## InSb (F-43m) with Te on 3.12% of the Sb sites (4.5×10²⁰ cm⁻³), periodic array of neutral dopants, at the undoped r2SCAN+rVV10 lattice, site symmetry -43m
DFT-r2SCAN results
remark: not checked against measurements
⟨dNN⟩ around Te: 2.932 Å
distance of Te from the ideal lattice position: 0.00 Å
average first-nearest-neighbor (1NN) distance at the host site prior to substitution: 2.824 Å